Computed values

[r2SCAN] SnLi (space group Pmma, No. 51): net magnetic moment μ = 0.00 μB per atom
[r²SCAN+rVV10] LaLi2KCl6 (space group P312, No. 149): net magnetic moment μ = 0.00 μB per atom
[r2SCAN] Zn3Sr3Sb4 (space group I-43d, No. 220): net magnetic moment μ = 0.00 μB per atom
[r²SCAN+rVV10] La2ThB6C3 (space group R-3m): net magnetic moment μ = 0.00 μB per atom
[r²SCAN+rVV10] Na3AsSe4 (space group I-43m, No. 217): net magnetic moment μ = 0.00 μB per atom
[r²SCAN+rVV10] MoMg2Te2Cl4 (space group P3m1, No. 156): net magnetic moment μ = 0.00 μB per atom
[r2SCAN] Hf2Ge (space group I4/mcm, No. 140): net magnetic moment μ = 0.00 μB per atom
[r2SCAN] YBa2Ag5S6 (space group C2/m, No. 12): net magnetic moment μ = 0.00 μB per atom
[r2SCAN] Co2YSi2 (space group I4/mmm, No. 139): net magnetic moment μ = 0.00 μB per atom
[r2SCAN] MnTi (space group Pm-3m, No. 221) (remark: the magnetic order is undecided): net magnetic moment μ = 0.47 μB per atom
[r²SCAN+rVV10] BiIrZr (space group F-43m, No. 216): net magnetic moment μ = 0.00 μB per atom
[r²SCAN+rVV10] PbAgSF (space group P4/nmm, No. 129): net magnetic moment μ = 0.00 μB per atom
[r2SCAN] Hf3N4 (space group Fd-3m): net magnetic moment μ = 0.00 μB per atom
[r²SCAN+rVV10] ThBeO3 (space group P2_1, No. 4): net magnetic moment μ = 0.00 μB per atom
[r²SCAN+rVV10] KIO2F2 (space group Pca21): net magnetic moment μ = 0.00 μB per atom
[r2SCAN] ordered CsMg0.5Hg0.5Br3 (space group Fm-3m, No. 225): net magnetic moment μ = 0.00 μB per atom
[r²SCAN+rVV10] CaI2 (space group Pbcn, No. 60): net magnetic moment μ = 0.00 μB per atom
[r²SCAN+rVV10] MgAsSe2I (space group C2/m): net magnetic moment μ = 0.00 μB per atom
[PBEsol] WHfC2 (space group P6_3/mmc, No. 194): net magnetic moment μ = 0.00 μB per atom
[r2SCAN] AlPmSr2O5 (space group P4mm, No. 99) (remark: 4f moments left out): net magnetic moment μ = 0.00 μB per atom
[r²SCAN+rVV10] BaMg2Bi2 (space group P-3m1): net magnetic moment μ = 0.00 μB per atom
[PBE] Ru2YB2C (space group I4/mmm, No. 139): net magnetic moment μ = 0.00 μB per atom
[r2SCAN] Ag3F2 (space group Immm, No. 71): net magnetic moment μ = 0.00 μB per atom
[r²SCAN+rVV10] KAs2O3I (space group R3m, No. 160): net magnetic moment μ = 0.00 μB per atom